Computed values

Compound, Space group, Theory, Remark, Highest-frequency Γ mode without LO–TO splitting [cm-1]
La7Bi3N2, Cmmm, PET-MAD-S 1.6 (machine-learned potential), without LO-TO splitting, 323
Mg4YCu2, R-3m, PBEsol, without LO-TO splitting, 300
Hf2In4Ga, P4/mbm, PET-OMAD-S (machine-learned potential), without LO-TO splitting, 195
Zr2Pt2GaBi, I-42d, PBEsol, without LO-TO splitting, 228